First-principles data

Fe replacing Ge in tetragonal Ge1 Nb1 O6 Sc1 (P4₂nm, tetragonal) (25% Fe doping) was studied in mTASK, where its net μ_spin per cell equals 4 Bohr magnetons and its highest spin magnetic moment among all atomic sites equals 3.648 Bohr magnetons. Within HISS, the (110) surface plane of monoclinic Sn4 Sr3 Zn2 (C2/m, monoclinic) (8.7 Å thick film) (remark: doubtful: it includes the strain energy of another functional's geometry) is found to have an E_surf of 0.62 J/m2. Within DFT-PBEsol, the (100) surface plane of orthorhombic antiperovskite Ba₃GeO (3.8 Å thick film) is found to have a conduction band minimum below the vacuum level of 2.15 eV. The (110) surface of HfTi2V2N5 (I4/mmm) (8.5 Å film) was studied in r2SCAN+SOC, where its computed band gap equals 0.00 eV. orthorhombic ordered GaP₀.₈₇₅As₀.₁₂₅ (Fmm2, orthorhombic) was studied in HSEsol, where its computed largest E_g near the Fermi energy equals 2.101 eV and its computed energy of the lowest unoccupied state relative to the highest occupied state equals 2.101 eV. The neutral O vacancy (site 2 of 2) in tetragonal Cr2 O8 Sr1 Y1 (I4̄m2, tetragonal) (36-atom supercell) was studied in hybrid DFT (HSE06), where its DOS within ~0.4 eV of E_F equals 0.106 states/eV per atom, its spin polarisation of the electronic states near the Fermi level equals 72.79 %, its net μ_spin per cell equals 5 Bohr magnetons and its highest spin magnetic moment among all atomic sites equals 1.514 Bohr magnetons. Within hybrid DFT (HSE06), the (100) surface plane of orthorhombic Ni1 Si1 V1 (Pnma, orthorhombic) (5.9 Å thick film) is found to have a WF of 4.10 eV. Al replacing Si in orthorhombic Si1 Ti3 (Cmcm, orthorhombic) (1 out of 8) was studied in WC (remark: doubtful: it includes the strain energy of another functional's geometry), where its ΔE_sub equals 1.01 eV.